Simulation summary

According to r2SCAN, the (210) surface of FeB-type TiSi (Pnma) has a ΔE<sub>ads</sub> of undissociated CH<sub>4</sub> at the r²SCAN level of -0.16 eV.
According to r2SCAN, NaRhSi<sub>2</sub>O<sub>6</sub> (110) (No. 15) has a ΔE<sub>ads</sub> of undissociated CH<sub>4</sub> at the r²SCAN level of -0.35 eV.
At the r2SCAN level, YNiGe (011) (No. 44) shows a ΔE<sub>ads</sub> of undissociated CH<sub>4</sub> at the r²SCAN level of -0.17 eV.
At the r2SCAN level, TbNiGe (101) (No. 62) shows a ΔE<sub>ads</sub> of undissociated CH<sub>4</sub> at the r²SCAN level of -0.25 eV.
According to r2SCAN, ordered Hf<sub>0.75</sub>Ti<sub>0.25</sub>O<sub>2</sub> (100) (No. 2) has a ΔE<sub>ads</sub> of undissociated CH<sub>4</sub> at the r²SCAN level of -0.17 eV.
According to r2SCAN, the (021) surface of Co3NiAlSi3 (P1) has a ΔE<sub>ads</sub> of undissociated CH<sub>4</sub> at the r²SCAN level of -0.19 eV.
According to r2SCAN, Na<sub>17</sub>CaMg<sub>18</sub>RhBi<sub>17</sub> (001) (No. 99) has a ΔE<sub>ads</sub> of undissociated CH<sub>4</sub> at the r²SCAN level of -0.11 eV.
According to r2SCAN, CrB-type ZrSi (010) has a ΔE<sub>ads</sub> of undissociated CH<sub>4</sub> at the r²SCAN level of -0.24 eV.
According to r2SCAN, Sc<sub>2</sub>Nb<sub>3</sub>Al<sub>2</sub>Si<sub>2</sub> (101) (No. 62) has a ΔE<sub>ads</sub> of undissociated CH<sub>4</sub> at the r²SCAN level of -0.29 eV.